formula  symmetry  case  functional  remark  result
monoclinic ZnGaInO$_4$  P2/m  missing O atom adjacent to N on the O site, Ga and Zn ordered in rows, charge +1, on the O site with 2 Ga at 1.88 to 2.15 Å and 2 Zn at 1.97 Å, atom: N with 2 Ga at 1.85 to 1.90 Å and 2 Zn at 2.00 to 2.01 Å, part of the defect  r2SCAN ΔSCF  such values missed their lab check  N 1s core-level binding energy shift relative to substitutional N on the O site in charge state -1 1.35 eV; initial-state N 1s binding-energy shift with respect to the N_O defect with charge -1 1.45 eV; final-state relaxation contribution to the N 1s BE shift (reference: N on the O sublattice at charge -1) -0.10 eV
($\bar{1}$11)-oriented monoclinic HfO$_2$ after surface hydroxylation (2.3 × 10¹⁴ terminal and 2.3 × 10¹⁴ bridging OH groups/cm²)  -  Si atom (in Cl5Si2; bonded to 2 Cl and Si, and to 2 O of the surface) of the adsorbed product of the step O-H* + Si2Cl6 → O-Si(SiCl3)Cl2* + HCl (SiCl3 = trichlorosilyl), at a coverage of 0.76/nm²  HSE06 ΔSCF on r2SCAN+rVV10 geometries  not checked against measurements; the product may have lower forms  ΔBE(Si 2p3/2) vs. Si bonded to 3 Cl and Si in Si$_2$Cl$_6$(g) -2.31 eV
Sb4 cluster adsorbed on graphene  -  adsorbed without reacting with the surface  PBEsol  the same calculation in r2SCAN+rVV10 missed its lab check  energy of the heaped or upright form less the flat-lying form -1.98 eV
amorphous In-Ga-Zn oxide (In:Ga:Zn = 2:1:1)  -  In atom (bonded to 5 O at 2.07 to 2.19 Å), defect-free, quenched sample 5  r2SCAN with semicore states  such values missed their lab check, which had only other elements; a learned potential made the glass; the sign means little, as η is near 1  C_Q(¹¹⁵In) -217 MHz